{"compound": "InPd6Sb", "space_group": "P-6m2", "system": "neutral N interstitial defect, 24 atoms per supercell", "method": "LAK", "density of states within about 0.4 eV of the Fermi level [states/eV per atom]": 0.393}
{"compound": "Ru2PtAl3", "space_group": "Cmmm", "system": "neutral Al vacancy (14-fold site), 24-atom cell", "method": "SOGGA", "density of states within about 0.4 eV of the Fermi level [states/eV per atom]": 0.655}
{"compound": "Zr4PtCu", "space_group": "P4/mmm", "system": "Au substituting for Pt, 1 in 4", "method": "DFT (PBEsol)", "density of states within about 0.4 eV of the Fermi level [states/eV per atom]": 0.730}
{"compound": "Ag2InSe2S", "space_group": "Cc", "system": "Cd substituting for In, 1 in 6", "method": "HISS", "density of states within about 0.4 eV of the Fermi level [states/eV per atom]": 0.477}
{"compound": "Au2AgIn2", "space_group": "Pmmn", "method": "BEEF-vdW", "density of states within about 0.4 eV of the Fermi level [states/eV per atom]": 0.341}
{"compound": "Ag2Ca4Sr", "space_group": "P21/m", "system": "neutral vacancy on the Ag sublattice (next to 6 Ca and 3 Sr), 28 atoms per supercell", "method": "DFT (r2SCAN)", "density of states within about 0.4 eV of the Fermi level [states/eV per atom]": 0.852}
{"compound": "NbMo3", "space_group": "Immm", "method": "DFT (PBEsol)", "density of states within about 0.4 eV of the Fermi level [states/eV per atom]": 0.523, "shear modulus (Hill average) [GPa]": 111.8, "Young's modulus (Hill average) [GPa]": 292.9, "Poisson's ratio (Hill average)": 0.310, "longitudinal speed of sound in a polycrystal [km/s]": 6.367, "transverse speed of sound in a polycrystal [km/s]": 3.341}
{"compound": "Zr4Ru7Si6", "space_group": "Im-3m", "system": "neutral Si-on-Ru antisite (12-fold site), 34-atom cell", "method": "DFT (PBEsol)", "density of states within about 0.4 eV of the Fermi level [states/eV per atom]": 0.516}